SevenNet-0 (machine-learned potential) predicts that Al<sub>2</sub>Ga<sub>2</sub>Sb<sub>3</sub>As (No. 156) (remark: without LO-TO splitting) has a highest Γ-point phonon frequency of 313 cm^-1.
PBEsol predicts that SnSi<sub>4</sub>Ge<sub>2</sub>C (No. 8) (remark: without LO-TO splitting) has a highest Γ-point phonon frequency of 719 cm^-1.